Compound; Symmetry; System; Functional; Remark; Result
the gas-phase dissociative electron attachment e⁻ + Ga(O2CH) → Ga⁻ + O2CH; -; -; ωB97M-V//ωB97X-D3(BJ); "not checked against measurements; an atom's spin-orbit lowering may be too small"; thermochemical threshold energy at 0 K 4.64 eV
MFM capacitor at 0 V (ferroelectric: tetragonal P4mm BaTiO3 (001), both electrodes: Pt (001)); -; 17 cation planes thick, ending in BaO, fcc Pt strained to fit the film, abrupt single-domain model, planes counted from the interface that the polarization points away from; r2SCAN+rVV10; not checked against measurements; "mean cation Bader charge in cation plane 1 1.50 e; mean cation Bader charge in cation plane 2 2.27 e; mean cation Bader charge in cation plane 3 1.57 e; mean cation Bader charge in cation plane 4 2.28 e; mean cation Bader charge in cation plane 5 1.56 e; mean cation Bader charge in cation plane 6 2.28 e"
gas-phase reaction GeH3(OEt) → GeH2(OEt) + H; -; -; a collision-limit estimate on ωB97M-V//PBE0-D3(BJ); not checked against measurements; "log10 of an upper bound on the high-pressure rate constant in s⁻¹ (200 °C) -20.9; log10 of an upper bound on the high-pressure rate constant in s⁻¹ (300 °C) -14.2; log10 of an upper bound on the high-pressure rate constant in s⁻¹ (400 °C) -9.6"
amorphous-phase InGaZnO4; -; "H atom (no metal; nearest O at 1.99 and 2.55 Å; H at 0.774 Å) at an O vacancy holding two H (charge +1; as H2; the missing O was bonded to 2 In and 1 Ga; nearest metals In at 2.1 Å, Ga at 2.3 Å, In at 3.0 Å, Ga at 3.7 Å and Ga at 3.8 Å)"; HSE06 on r2SCAN geometries; "not checked against measurements; a learned potential made the glass; it may ionize in a larger cell; this form is never the stable one in HSE06"; "isotropic ¹H hyperfine coupling 98 MHz; principal ¹H hyperfine value (smallest in size) 96.0 MHz; principal ¹H hyperfine value (middle in size) 96.0 MHz; principal ¹H hyperfine value (largest in size) 101 MHz"
H atom transfer from adsorbed CH3 to the Al-terminated Al3Ta(110) surface, leaving CH2*; -; -; rev-vdW-DF2; not checked against measurements; reaction energy (each species adsorbed separately) 0.58 eV
gas-phase EI fragmentation pathway GeOBr + e⁻ → GeO + Br⁺ + 2e⁻; -; -; B2GP-PLYP-D3(BJ)//ωB97X-D3(BJ); not checked against measurements; thermochemical threshold energy at 0 K 12.32 eV
gas-phase reaction Al(N(CH3)2)2F → Al(N(CH3)2)2 + F; -; -; CCSD(T)//PBE0-D3(BJ); not checked against measurements; reaction enthalpy at 298 K 665.6 kJ/mol
the reaction SiHN(C(CH3)(NCH(CH3)2))(CH(CH3)2)* → iPr-amd* + SiH* on Ni/Si-terminated NiSi(111); -; iPr-amd: N,N'-diisopropylacetamidinate; optB88-vdW//rev-vdW-DF2; "the same calculation in rev-vdW-DF2 missed its lab check; the surface itself rearranges; the saddle has no imaginary mode on a rigid slab"; activation barrier from the adsorbed reactant 0.47 eV
gas-phase dissociation Si(iPr)F2 → SiF2 + iPr; -; -; CCSD(T)//ωB97X-D3(BJ); not checked against measurements; bond dissociation energy at 0 K 1.47 eV
orthorhombic YPd2Ge; Pnma, No. 62; r2SCAN-optimized geometry, lattice parameters a > b > c; r2SCAN meta-GGA; -; mean Fermi velocity 3.64 ×10⁵ m/s
Mo(NH)Cl3* + H* → Mo(NH)Cl2* + HCl* on the Mo/N-terminated β-Mo2N(001) surface; -; -; r2SCAN+rVV10//rev-vdW-DF2; "the same calculation in rev-vdW-DF2 missed its lab check; the program warned about an electronic state; the saddle is mainly another motion than the bond's breaking"; activation barrier from the separately adsorbed reactants 2.93 eV
polar orthorhombic (Pca21) Hf0.5Zr0.5O2 with La on 6.25% of the cation sites and Ta on 6.25% of the cation sites; -; (001) film at -2% biaxial strain, one quasi-random Hf14Zr14La2Ta2O64 cell; DFT (PBEsol); not checked against measurements; "lattice constant a 5.158 Å; lattice constant b 4.970 Å; lattice constant c 5.167 Å"